Calculated properties

* TiFePb [P63/mmc]: GGA-PBEsol (remark: not the ground state) density of electronic states g(E) within roughly 0.2 eV on either side of the Fermi level 1.246 states/eV per atom, spin polarisation of the electronic states near the Fermi level -44.28 %